C18H10F2N2S4 (P-1) by r²SCAN+D3(BJ) → V/N 11 Å³ per atom
Ca3Au2Zn2Sb4 (P-3m1), -1.2% biaxial strain in the (0001) plane by PET-MAD-S 1.6 (machine-learned potential) → V/N 26 Å³ per atom
GaMnNi2 (I4/mmm), at 15 GPa by N12 → magnetization M 0.9 μ_B/atom [measured: GaMnNi2 (Fm-3m) at ambient pressure: saturation moment per atom 1.05 μB]
2H-WSe2 (P63/mmc), +1.12% shear strain between [1-100] and [11-20] by r²SCAN+rVV10 → strong-absorption onset (α = 10 μm⁻¹) 1.813 eV, reflectivity at 589 nm 38.53 %, optical constant n at 589 nm 4.220, extinction coefficient at 589 nm 0.462, optical constant n at 193 nm 1.818, extinction coefficient at 193 nm 2.397 [measured: unstrained WSe2 (P63/mmc): refractive index 4.5 (at 589 nm, only one index listed)]
AgNb2 (Fmmm) by PET-OMAD-S (machine-learned potential) → lowest zone-center optical phonon frequency (negative if imaginary) 59.07 cm-1
AgHfGe2 (P4/nmm) by PET-MAD-S 1.6 (machine-learned potential) → Hill-averaged shear modulus GH 55.89 GPa, VRH Young's modulus 144.6 GPa, elastic stiffness c11 195.7 GPa, elastic stiffness c12 119.5 GPa, elastic stiffness c13 71.18 GPa, elastic stiffness c33 158.0 GPa
GaAg2Ca3 (P4/mmm) by HISS (remark: without LO-TO splitting) → highest optical phonon frequency at Γ 165 cm-1
COS (carbonyl sulfide) (R3m), at 4.5 GPa by rVV10 → electron effective mass 1.25 m0
Ga3Co2Mn (P4/mmm) by SevenNet-0 (machine-learned potential) (remark: doubtful: it relaxed to a cell whose proportions differ from the given one's by over 8%) → V/N 12 Å³ per atom
Ca3LaPd4 (P4/mmm) by SOGGA → DOS near EF (about ±0.2 eV) 0.363 states/eV per atom
Cu2YO4 (I41/a) by r²SCAN → formation enthalpy -1.9 eV per atom
PbO (lead(II) oxide) (P63mc) by r²SCAN+rVV10 → density ρ 9.610 g/cm³, avg. NN distance rNN 2.318 angstrom, length of lattice vector a 3.820 angstrom, c-axis lattice parameter 12.21 angstrom, mean O-site bond distance (CN = 3) 2.318 angstrom [measured: PbO (litharge (red), P4/nmm): density 9.335 g/cm³]
Sc3LuLi4Te8 (C2/m) by HSE → calculated smallest valence-to-conduction band gap at the same k-point 1.264 eV, hole effective mass (harmonic mean over directions) 0.261 m0
Pb2Si7C (R3m) by revTPSS (remark: doubtful: it includes the strain energy of another functional's geometry) → formation enthalpy 0.4 eV per atom
CaZrSeO6 (P312), -1.6% biaxial strain in the (11-20) plane by r²SCAN → strain energy per atom 4.021 meV per atom, average in-plane stress (tensile positive) -2.840 GPa
InNbTaC (P-3m1) by r²SCAN → V/N 16 Å³ per atom
C18H14O2Se2 (P-1) by rVV10 → V/N 11 Å³ per atom
SnIn2C (P63/mmc) by HISS → K0 83 GPa
HfPdAu (I4mm), on the lattice of HfPdCu by GGA-PBEsol → elastic stiffness c13 209.7 GPa, elastic stiffness c33 504.6 GPa, elastic stiffness c44 107.5 GPa, VRH Poisson's ratio 0.367
Co21Mn2B6 (Fm-3m), (001) biaxial strain, ε = +0.75% by r²SCAN (remark: doubtful) → strain energy per atom 1.103 meV per atom, average in-plane stress (tensile positive) 2.442 GPa
Cu2Ni2CoRh (Cm) by HSE (remark: doubtful: it includes the strain energy of another functional's geometry) → formation enthalpy 0.0 eV per atom
211 MAX phase AlZr2C by GGA-PBEsol → V/N 17 Å³ per atom
Zn4Sc3Si4 (Immm), -3.6% uniaxial strain parallel to [010] by GGA-PBEsol → V/N 16 Å³ per atom
pavonite (Bi3AgS5), (100) biaxial strain, ε = +1.5% by GGA-PBEsol (remark: doubtful) → hole effective mass (harmonic mean over directions) 0.554 m0